First-principles data

| compound | space group | system | functional | result |
|---|---|---|---|---|
| Ga$_{4}$SnSb$_{2}$Se | #82 | temperature: 600, bands: hse06 | Boltzmann transport at a constant relaxation time (r²SCAN's bands fitted to HSE06's, with spin-orbit coupling) | Seebeck coefficient without doping at 600 K -208 μV/K |
| CuIn5Se8 | P-42m | - | r2SCAN | density 5.34 g/cm³; energy above competing phases -2 meV/atom; cohesive energy 3.23 eV/atom |
| lithium iron fluoride (Li$_{2}$Fe$_{3}$F$_{8}$) | #12 | - | HSE06 | volume 12.1 Å³/atom |
| LaOBr | #129 | - | r²SCAN+rVV10 | magnetic moment 0.00 μB/atom |